First-principles data

At the r2SCAN+rVV10 level, Ca4P2Te (Fd-3m) shows an rms atomic displacement of calcium per Cartesian direction at 0 K of 0.056 Å, an rms atomic displacement of phosphorus per Cartesian direction at 0 K of 0.056 Å and an rms atomic displacement of tellurium per Cartesian direction at 0 K of 0.046 Å.

At the r2SCAN level, CuCaSb (P6$_3$/mmc) shows an rms atomic displacement of calcium per Cartesian direction at 0 K of 0.055 Å, an rms atomic displacement of copper per Cartesian direction at 0 K of 0.051 Å and an rms atomic displacement of antimony per Cartesian direction at 0 K of 0.038 Å.

According to r2SCAN, Au$_4$Cr (I4/m) has an rms atomic displacement of chromium per Cartesian direction at 0 K of 0.046 Å and an rms atomic displacement of gold per Cartesian direction at 0 K of 0.034 Å.

At the r2SCAN level, SnNi$_3$ (P6$_3$/mmc) shows an rms atomic displacement of nickel per Cartesian direction at 0 K of 0.042 Å and an rms atomic displacement of tin per Cartesian direction at 0 K of 0.033 Å.